| Compound | System | Theory | Remark | Result |
|---|---|---|---|---|
| bare Ru(0001) | reaction SiC4H10* + SiC4H9* + H* → Si2C4H11* + C4H9* at a full inhibitor layer of butylsilane (bound by SiH3(nBu) → SiC4H10* + H2; 6.3 per nm²), 1.57 nm² cell | transition-state theory on optB88-vdW//r²SCAN+rVV10 | r2SCAN+rVV10 missed its lab check on layers' densities and losses; the products may lie far above their lowest places; with estimated vibrations | log k_b (base 10, backward reaction, s⁻¹) at 250 °C 8.8 |
| bare tungsten(110) | reaction MoOF4 → MoF4* + O* at a full inhibitor layer of butanethiol (bound by BuSH → C4H9S* + ½ H2; 6.1 per nm²), less one molecule per cell,, 1.48 nm² cell, gas at 10 Pa | transition-state theory on optB88-vdW//r²SCAN+rVV10 | not checked against measurements; from a constrained structure, not a true saddle; the rate leaves out the wait in a deeper state, so may be far too fast; the reference layer relaxed to a lower form; the top may be a constrained point on the way into the layer; with estimated vibrations | log k_b (base 10, backward reaction, s⁻¹) at 400 °C -2.0; log10 of the reaction probability at 400 °C 0.0 |
| clean (100)-oriented TiN surface | reaction [C6H5N]H* + InCp → [C6H5N]In* + CpH (InCp = (cyclopentadienyl)indium) at a full inhibitor layer of aniline (bound by aniline → C6H6N* + ½ H2; 4.5 per nm²), less one molecule per cell,, 1.78 nm² cell | optB88-vdW//r²SCAN+rVV10 | not checked against measurements; its electronic state is in doubt | activation energy from the adsorbed state 1.51 eV |
| a-HfO2 (6.7 OH/nm²) | tetrakis(dimethylamido)hafnium adsorbed on a full inhibitor layer of butyl(dimethylamino)dimethylsilane (bound by SiMe2(nBu)(NMe2) + H* → SiC6H15* + C2H7N; 2.5 per nm²), 1.19 nm² cell | optB88-vdW//r²SCAN+rVV10 | not checked against measurements; one patch of a glass that a learned potential made | adsorption energy of the intact molecule, negative when bound -1.08 eV |
| a-SiO2 (4.1 OH/nm²) | Si(NCO)4 adsorbed on a full inhibitor layer of (dimethylamino)trimethylsilane (bound by SiMe3(NMe2) + H* → SiC3H9* + C2H7N; 2.8 per nm²), less one molecule per cell,, 1.45 nm² cell | transition-state theory on optB88-vdW//r²SCAN+rVV10 | not checked against measurements; one patch of a glass that a learned potential made; the slab has a lower form; with estimated vibrations | activation energy of non-dissociative desorption at 250 °C (Arrhenius) 0.99 eV; lg(k_des/s⁻¹), molecular desorption, T = 150 °C 6.0; lg(k_des/s⁻¹), molecular desorption, T = 250 °C 8.3; lg(k_des/s⁻¹), molecular desorption, T = 350 °C 9.8 |
| bare copper(111) | reaction Ru(EtCp)2 → C14H17Ru* + H* (by C-H scission; Ru(EtCp)2 = bis(ethylcyclopentadienyl)ruthenium) at a full inhibitor layer of isopropanol (bound by iPrOH → C3H7O* + ½ H2; 3.4 per nm²), less one molecule per cell,, 1.48 nm² cell, gas at 10 Pa | transition-state theory on r²SCAN+rVV10 | not checked against measurements; assumes that the H is carried off; the inhibitors move aside, over an unknown barrier; with estimated vibrations | log10 of the net turnover frequency in s⁻¹ at 150 °C, neglecting competing reactions -3.0; log10 of the net turnover frequency in s⁻¹ at 250 °C, neglecting competing reactions -2.5; log10 of the net turnover frequency in s⁻¹ at 350 °C, neglecting competing reactions -2.2 |
| a-Al2O3 (7.2 OH/nm²) | reaction O-H* + WCl5 → O-WCl4* + HCl at a full inhibitor layer of acetylacetone (enol) (bound by Hacac + OH* → C5H7O2* + H2O; 3.6 per nm²), less one molecule per cell,, 1.11 nm² cell, gas at 10 Pa | transition-state theory on HSE06-D3(BJ)//r²SCAN+rVV10 | not checked against measurements; from a constrained structure, not a true saddle; one patch of a glass that a learned potential made; the slab has a lower form; the top may be a constrained point on the way into the layer; with estimated vibrations | log10 of the reaction probability at 400 °C -0.2 |